Simulation summary

## Mo$_{3}$WTe$_{8}$ (R3m)
r2SCAN+rVV10 results
net magnetization: 0.00 μB/atom

## Ba2Ir3Si5 (Ibam)
DFT (r2SCAN) results
volumetric mass density: 8.71 g/cc
cohesive energy: 5.49 eV/atom
density of states at the Fermi level: 0.471 per eV per atom

## Ru$_{3}$TaB (Pm-3m)
DFT (r2SCAN) results
volumetric mass density: 12.45 g/cc
energy above the convex hull of competing phases: 92 meV/atom
cohesive energy: 6.95 eV/atom
density of states at the Fermi level: 0.25 per eV per atom

## Mg4As2Te (Fd-3m)
HSEsol, of the electrons alone, at long wavelengths results
birefringence magnitude: 0.000
index of refraction (n): 2.576

## VCrCa$_{2}$O$_{6}$ (P2$_{1}$/c)
derived from Berry phases for the Born charges (r2SCAN+U) results
maximum principal-axis Born charge Z* for V: 8.71 e

## ZnCN2 (I-4m2)
r2SCAN+rVV10 results
orientation-averaged dn/dp: 4.85 10⁻³ per GPa
largest stress-optical coefficient: 64.9 per TPa
maximum acousto-optical figure of merit n⁶p²/(ρv³) for longitudinal sound waves: 3.15 10⁻¹⁵ s³/kg
Brillouin figure (n⁷p²/ρv)_max: 237.6 10⁻⁹ m² s/kg

## HgPt(210) surface (P4/mmm)
DFT (r2SCAN) results
surface energy σ: 0.87 J/m²

## Si$_{2}$ON$_{2}$ (Pbcn), temperature: 300
hybrid DFT (HSE06) results
HSE06 κ$_{ph}$(300 K) along the crystallographic c axis from the Peierls–Boltzmann equation: 78.61 W/(m K)

## PtNi$_{2}$Fe (P4$_{2}$/mmc)
DFT (r2SCAN) results
net magnetization: 1.28 μB/atom

## Sc$_{2}$SbBr$_{2}$ (P-3m1)
DFT-PBEsol results
calculated bandgap energy: 0.00 eV

## NbMgB$_{4}$(112) surface (Immm)
DFT (r2SCAN) results
surface energy σ: 2.56 J/m²

## ZrSc$_{7}$O$_{4}$ (R3m)
DFT-PBEsol results
V/N: 15.2 Å³/atom

## PtGeO$_{4}$ (P2/m)
hybrid DFT (HSE06) results
calculated direct gap E$_{g}$^dir: 1.43 eV

## YRh4Cd (F-43m)
DFT (r2SCAN) results
ΔH$_{f}$: -0.46 eV/atom

## GaMnSm (Pnma)
DFT (r2SCAN) results
volumetric mass density: 7.14 g/cc
energy above the convex hull of competing phases: -3 meV/atom
density of states at the Fermi level: 0.22 per eV per atom

## Ga$_{7}$InLi$_{8}$Te$_{16}$ (P1)
r2SCAN+rVV10 results
modulus of rigidity (G): 14 GPa
Young's modulus E: 36 GPa